[r²SCAN + T-matrix and Boltzmann transport] 4H-silicon carbide (P63mc, #186), erbium atom occupying a carbon lattice site, 4H polytype, C k site, charge state +3, off-site Er resembling an interstitial-vacancy pair, free-carrier scattering neglected, defect concentration 1×10²⁰ cm⁻³, directionally averaged (remark: this method missed its lab check on dopants that give free carriers; the defect's scattering is probably a little low): phonon thermal conductivity k_ph at 300 K for a Casimir length of 20 nm = 19.4 W/m·K, phonon thermal conductivity k_ph at 300 K for a Casimir length of 100 nm = 33.2 W/m·K, phonon thermal conductivity k_ph at 300 K for a Casimir length of 1000 nm = 46.0 W/m·K
[rev-vdW-DF2//r²SCAN+rVV10] NEt3 adsorbed on amorphous SiO2 with 4.1 Si-CH3 per nm², coverage 0.69 per nm², intact (remark: not checked against measurements; one small patch, and a learned potential made the glass): E_ads (negative for stable adsorption) = -0.57 eV
[scalar-relativistic ωB97M-V] isolated neutral Xe–Ir atom pair, lowest electronic state found, head-on collision, by centre-of-mass energy (remark: not checked against measurements; lacks spin-orbit coupling, which matters here): r_min(E = 1 eV) = 2.193 Å, r_min(E = 3 eV) = 2.025 Å, r_min(E = 10 eV) = 1.800 Å, r_min(E = 30 eV) = 1.555 Å, r_min(E = 100 eV) = 1.278 Å
[DFT-PBEsol] hcp Ru(0001) / melt-quenched W₂B (thickness ≈ 10 Å) / hcp Ru(0001) trilayer, the lowest in energy of 3 small samples, listed from the bottom up, close-packed rows parallel (remark: the same calculation in r2SCAN missed its lab check; a learned potential made the glass; the film has reacted with the leads): rigid W_sep at the weakest rigid cut = 5.76 J m⁻², relaxed work of separation at the weakest rigid cut = 5.38 J m⁻², unrelaxed separation work between the underlying Ru and the W₂B = 6.53 J m⁻², unrelaxed W_ad, W₂B/upper Ru = 6.14 J m⁻²
[rev-vdW-DF2] tmeda adsorbed on Ni/Si-terminated NiSi(010) (axes b < a < c), tmeda: tetramethylethylenediamine (remark: this method missed its lab check on binding energies): harmonic Gibbs free energy of adsorption at 10 Pa and 200 °C = 0.02 eV, harmonic Gibbs free energy of adsorption at 10 Pa and 300 °C = 0.33 eV, harmonic Gibbs free energy of adsorption at 10 Pa and 400 °C = 0.63 eV
[r²SCAN on r²SCAN+rVV10 geometries] chlorine-passivated Si(100)-2×1 surface with a single Cl on every dimer atom, O atom (in CH2O2; bonded to H and C) of reacted HCOOH (inserted into a surface Si-Si bond), coverage 0.85 per nm² (remark: other products may be lower): O Bader charge (ground state) = -1.20 e, Bader charge on core-ionised O, counting the hole's positive charge = -0.73 e, adsorbate Bader electron gain in the core-hole state (overstates charge transfer) = 0.27
[RPBE on rescaled PBEsol geometries] Cu (copper) (#225), open ledge with line direction [112̄] on the (111)-oriented surface, unreconstructed, one layer high, from the vicinal (465) surface with terraces 12.6 Å wide (remark: such dipoles came out smaller than the few measured ones): step-edge dipole p_step per unit cell along the step (positive if the work function drops) = 0.257 D
[DFT-PBEsol] polar orthorhombic (Pca21) Hf0.5Zr0.5O2 with Cd on 3.12% of the cation sites and compensating vacancies on 1.56% of the O sites, stress-free, one quasi-random Zr16Hf15CdO63 cell (remark: not checked against measurements): bulk modulus K (VRH) = 209 GPa, polycrystalline shear modulus in the Hill approximation = 101 GPa